Ga4AlN2As3 (space group R3m, rhombohedral), neutral As vacancy (site 2 of 3), 30-atom cell, from the pure elements / vdW-DF2 (remark: doubtful: it includes the strain energy of another functional's geometry) / defect formation enthalpy ΔH_f: 0.1 eV
Ta4WC2N3 (space group P3m1, trigonal), neutral N vacancy (site 3 of 3), 40-atom cell, from the pure elements / PBEsol / defect formation enthalpy ΔH_f: 4.5 eV
tantalum oxide Ta2O5 (space group Cmcm, orthorhombic), neutral H interstitial, 42-atom cell, O-rich / r2SCAN / defect formation enthalpy ΔH_f: 0.4 eV
intermetallic FeAl2 (space group Fddd, orthorhombic), neutral Fe vacancy, 48-atom cell, Fe-rich / HSE06 (remark: doubtful: it includes the strain energy of another functional's geometry) / defect formation enthalpy ΔH_f: 1.5 eV
CaCu4Si3 (space group P4/mmm), neutral Ca vacancy, 32-atom cell, from the pure elements / LDA (remark: doubtful: it includes the strain energy of another functional's geometry) / defect formation enthalpy ΔH_f: 4.0 eV
Sc2PdGa3 (space group P63/mmc), neutral Ga vacancy, 36-atom cell, from the pure elements / r2SCAN / defect formation enthalpy ΔH_f: 1.6 eV
intermetallic YScRhPt (space group P4mm, tetragonal), neutral Sc vacancy, 32-atom cell, from the pure elements / PBEsol / defect formation enthalpy ΔH_f: 3.4 eV
intermetallic TiCoPtGa (space group R3m, rhombohedral), neutral Co vacancy, 32-atom cell, from the pure elements / PBEsol / defect formation enthalpy ΔH_f: 0.0 eV
calcium ruthenium platinum silicide Ca2RuPt3Si4 (space group P-4m2, tetragonal), neutral Pt vacancy (4-fold site), 40-atom cell, from the pure elements / PET-MAD-S 1.6 (machine-learned potential) / defect formation enthalpy ΔH_f: 3.2 eV
tetragonal ZrOS, neutral Zr vacancy, 24-atom cell, from the pure elements / MS-B86bl (remark: doubtful: it includes the strain energy of another functional's geometry) / defect formation enthalpy ΔH_f: 10.7 eV
TiSnS3Se, neutral Sn-on-Ti antisite defect (next to 4 S and 2 Se) in a sheet, 36-atom cell, from the pure elements / PET-OMat-S (machine-learned potential) / defect formation enthalpy ΔH_f: 2.7 eV
Si5C7 (space group Pm, monoclinic), neutral Si vacancy (site 4 of 5), 24-atom cell, Si-rich / OFR2 (remark: doubtful: it includes the strain energy of another functional's geometry) / defect formation enthalpy ΔH_f: 2.9 eV
Zn4S3Se (space group Cm), neutral Se vacancy (site 1 of 2), 32-atom cell, from the pure elements / r2SCAN / defect formation enthalpy ΔH_f: 3.6 eV
Ga4AlAs2Sb3 (space group Cm, monoclinic), neutral Ga vacancy (next to 1 As and 3 Sb), 30-atom cell, from the pure elements / r2SCAN / defect formation enthalpy ΔH_f: 2.7 eV
Ni8Sb (space group I4/mmm), neutral Ni vacancy (next to 10 Ni and 2 Sb), 27-atom cell, Ni-rich / PBEsol / defect formation enthalpy ΔH_f: 1.0 eV
Pt3TeS5, neutral S vacancy (site 3 of 5) in a sheet, 27-atom cell, from the pure elements / SG4 (remark: doubtful: it includes the strain energy of another functional's geometry) / defect formation enthalpy ΔH_f: 2.0 eV
intermetallic TiVAl2 (space group I4/mmm, tetragonal), neutral Ti-on-vanadium antisite defect, 36-atom cell, from the pure elements / PBEsol / defect formation enthalpy ΔH_f: -0.3 eV
Ba2Au4Zn3Ga (space group P-4m2), neutral Au vacancy (site 1 of 3), 30-atom cell, from the pure elements / PET-MAD-S 1.6 (machine-learned potential) / defect formation enthalpy ΔH_f: 1.1 eV
titanium iridium cobalt germanide TiIrCoGe (space group I-4m2, tetragonal), neutral Ti-on-Ge antisite defect, 32-atom cell, from the pure elements / PBEsol / defect formation enthalpy ΔH_f: 0.0 eV
intermetallic Sc6NiGa2 (space group P-62m, hexagonal), neutral Ga-on-Sc antisite defect (13-fold site), 27-atom cell, from the pure elements / r2SCAN / defect formation enthalpy ΔH_f: 0.5 eV
intermetallic Ni3Cu (space group I4/mmm, tetragonal), neutral Ni vacancy (site 3 of 3), 32-atom cell, Ni-rich / PBEsol / defect formation enthalpy ΔH_f: 1.6 eV
magnesium aluminum bismuth oxide Mg2AlBiO6 (space group R3, rhombohedral), neutral O vacancy (site 2 of 2), 40-atom cell, from the pure elements / SevenNet-0 (machine-learned potential) / defect formation enthalpy ΔH_f: 1.4 eV
intermetallic RhPd2In4 (space group I4/mmm, tetragonal), neutral C interstitial, 28-atom cell, from the pure elements / r²SCAN+SOC / defect formation enthalpy ΔH_f: 4.1 eV
intermetallic SrIn6Ga2 (space group P4/mmm, tetragonal), neutral In-on-Sr antisite defect, 36-atom cell, from the pure elements / HSE06 (remark: doubtful: it includes the strain energy of another functional's geometry) / defect formation enthalpy ΔH_f: 2.1 eV